First-principles data

The (100) surface of Al₂GaBN₄ (I4̄) (thickness t = 8.5 Å) was studied in r2SCAN (remark: doubtful: a missing or small moment may come from starting with too little spin, or none), where its EA equals 5.86 eV.

Yttrium replacing calcium in CuCaF₅ (C2/c) (substitution level 1/4) was studied in r2SCAN (remark: not the ground state), where its lattice parameter a equals 8.909 Å, its b-axis length equals 6.355 Å, its lattice parameter c equals 7.589 Å, its mean distance between the dopant and its 7 nearest neighbours equals 2.240 Å and its change in cell volume per atom equals 0.553 %.